Computed values

When rhombohedral Bi2Sb2Se3Te3 (space group R-3m, no. 166) (R-3m order with 0% unlike pairs) is calculated with r²SCAN+D3(BJ), the lattice parameter along the a axis is 4.213 Å, the lattice constant c is 60.16 Å, the ρ is 6.902 g/cm3 and the ⟨dNN⟩ is 2.963 Å.
We ran r2SCAN on Rh4CoAl5 (space group P4/mmm) and found that its lattice parameter along the a axis is 2.959 Å, its lattice constant c is 14.69 Å, its ρ is 7.819 g/cm3 and its ⟨dNN⟩ is 2.541 Å.